{"compound": "La2HfO5", "space_group": "C2/c", "method": "r²SCAN", "formation energy from the elements [eV per atom]": -3.75}
{"compound": "AsH4Cl2P", "space_group": "P1", "method": "r2SCAN+D4", "formation energy from the elements [eV per atom]": -0.25}
{"compound": "AuLi2Sb", "space_group": "F-43m", "method": "GGA-PBE", "formation energy from the elements [eV per atom]": -0.54}
{"compound": "CuCrSe2", "space_group": "P-3m1", "method": "r2SCAN+rVV10", "formation energy from the elements [eV per atom]": -0.53}
{"compound": "IrSr3NaO6", "space_group": "R-3c", "method": "r²SCAN", "formation energy from the elements [eV per atom]": -2.31}
{"compound": "Ra2AuBi", "space_group": "Fm-3m", "method": "r2SCAN+rVV10", "formation energy from the elements [eV per atom]": -0.92}
{"compound": "InZn4Pt6Na", "space_group": "I4/mmm", "method": "r²SCAN", "formation energy from the elements [eV per atom]": -0.57}
{"compound": "NaY(CO3)2", "space_group": "P-31c", "method": "r²SCAN", "formation energy from the elements [eV per atom]": -2.27}